Simulation summary

When Br_I in orthorhombic Sr2OI2 (Ibam) (sublattice concentration 1/12) is calculated with MACE-MPA-0+D3(BJ) (machine-learned potential), the energy of substitution is -0.47 eV.
When Au_Cu in orthorhombic La2Cu2O5 (Pbam) (sublattice concentration 1/8) is calculated with PBEsol, the energy of substitution is 2.03 eV.
When P_B in tetragonal Mg2Ir5B2Ge (P4/mbm) (sublattice concentration 1/8) is calculated with PBEsol (remark: doubtful), the energy of substitution is 1.00 eV.
We ran MACE-MPA-0 (machine-learned potential) on Cu_Pt (8-fold site) in hexagonal LaPt4Ga6 (P-6m2) (sublattice concentration 1/12) and found that its energy of substitution is 1.34 eV.
We ran PBEsol on Sn substituting for Ge in Be2Ge2PAs3 (C2) (1 in 8) and found that its energy of substitution is 0.19 eV.
We ran HSE06 on Ge_Bi in mullite-type Bi2Al4O9 (sublattice concentration 1/4) and found that its energy of substitution is 0.41 eV.
When Ag_W in tetragonal tungsten digermanide (I4/mmm) (sublattice concentration 1/9) is calculated with PBEsol, the energy of substitution is 1.94 eV.
We ran HSE06+D3(BJ) on Ga_Ta in 2Ha-tantalum diselenide (sublattice concentration 1/8) and found that its energy of substitution is 2.99 eV.
We ran HSE06 on Y_Sc in cubic CaMgScIn (F-43m) (sublattice concentration 1/8) and found that its energy of substitution is -0.28 eV.
When N substituting for C (6-fold site) in Cr3C2 (Cmcm) (1 in 12) is calculated with optB88-vdW (remark: doubtful: it includes the strain energy of another functional's geometry), the energy of substitution is -1.19 eV.
We ran r2SCAN on Zr substituting for La in SrLaRh5As2 (P4/mmm) (1 in 4) and found that its energy of substitution is -1.00 eV.
We ran PBEsol on Y_Zr in polar orthorhombic zirconium dioxide (sublattice concentration 1/8) and found that its energy of substitution is 2.18 eV.
We ran PET-OMat-S (machine-learned potential) on In_Zn in orthorhombic MgZnSn (Cmc2_1) (sublattice concentration 1/8) and found that its energy of substitution is 0.38 eV.
When O_N in tetragonal LaNiSiN (P4/nmm) (sublattice concentration 1/8) is calculated with r2SCAN, the energy of substitution is -2.63 eV.
When Cd substituting for Sn in Sr2Pt4Ga3Sn (P-4m2) (1 in 4) is calculated with MACE-MPA-0 (machine-learned potential), the energy of substitution is 0.51 eV.
We ran SG4 on Ge_Ga in hexagonal YCu3Ga2 (P6_3/mmc) (sublattice concentration 1/12) (remark: doubtful: it includes the strain energy of another functional's geometry) and found that its energy of substitution is -0.28 eV.
We ran PET-OMat-S (machine-learned potential) on Li substituting for Ni in Pd5Ni2 (I4/mmm) (1 in 10) and found that its energy of substitution is -0.49 eV.
When Bi_Te (site 1 of 3) in trigonal Ta2Mo2Se5Te3 (P3m1) (sublattice concentration 1/9) is calculated with HSE06 (remark: doubtful: it includes the strain energy of another functional's geometry), the energy of substitution is 1.41 eV.
We ran r2SCAN+rVV10 on Hg substituting for Ga in Mg2GaSbN4 (Pmn21) (1 in 4) and found that its energy of substitution is 5.01 eV.
When In_Ge in hexagonal La2Ni2GeAs (P-6m2) (sublattice concentration 1/4) is calculated with HSE06, the energy of substitution is 1.48 eV.
When O substituting for P in LaNiP (P63/mmc) (1 in 12) is calculated with LDA (remark: doubtful: it includes the strain energy of another functional's geometry), the energy of substitution is -0.05 eV.
When Ta substituting for Hf (site 2 of 2) in Hf2ZrTi3N6 (P3m1) (1 in 8) is calculated with PBEsol, the energy of substitution is 0.90 eV.
When Se_As in orthorhombic Al4P2AsSb (Amm2) (sublattice concentration 1/6) is calculated with MACE-MPA-0 (machine-learned potential), the energy of substitution is -0.15 eV.
When Ge_As in tetragonal In4P2AsSb (I-4) (sublattice concentration 1/5) is calculated with PBEsol (remark: doubtful), the energy of substitution is 1.06 eV.